Simulation summary

Task: estimate the DFT-PBEsol result for a phosphorus dopant on a nitrogen site in In2NZr6 in Fm-3m (1 in 4).
Answer: DOS near E_F (about ±0.4 eV) 0.967 states/eV per atom